Computed values

DFT (PBEsol) predicts that P replacing Al at the coincidence-site interface joining the (111) face of Al₃Sc to the Si-terminated (111) face of 3C-SiC (interfacial solute density of one atom per 1.16 nm², 4:13 surface cells in coincidence at 13.9°, SiC side strained by 4.1% and 4.1%) (remark: not checked against measurements; an idealized interface, with no sites tried inside the SiC) has a segregation energy at the most stable site, relative to a substitutional site in bulk Al₃Sc (negative = favorable segregation) of -0.81 eV.
r2SCAN meta-GGA gives Ti-for-Al substitution at the CSL interface of Al₃Sc(111) and WC-type TaN(0001) (N-terminated) (substitutional at the most loosely packed Al site, 0.87 nm² per solute, 1:4 supercell matching, rotation 0°, in-plane strain in TaN of -1.6% and -1.6%) (remark: not checked against measurements; an idealized interface, with no sites tried inside the TaN; a lower, rearranged form isn't counted) an E_seg relative to a substitutional site in bulk Al₃Sc (negative if bound) of -0.06 eV.
RPBE predicts that an atom of cobalt replacing aluminum at the coincidence interface joining the (111) face of Al₃Sc to the (0001) face of titanium (solute coverage 1 atom per 0.87 nm², 1:4 coincidence cell, 0° rotation, Ti strained -1.6% and -1.6%) (remark: not checked against measurements; an idealized interface, with no sites tried inside the Ti) has a segregation energy at the most stable site, relative to a substitutional site in bulk Al₃Sc (negative = favorable segregation) of 0.24 eV.
r2SCAN meta-GGA gives Sc substituting for Al at the coincidence interface of Al3Sc(111) with N-terminated wurtzite AlN(000-1) (substituting on the most open Al site, one antisite atom per 1.16 nm², matched at 4:13 surface cells, rotated by 13.9°, AlN strained by 3.2% and 3.2%) (remark: not checked against measurements; an idealized interface, with no sites tried inside the AlN) an E_seg relative to a substitutional site in bulk Al₃Sc (negative if bound) of -1.58 eV.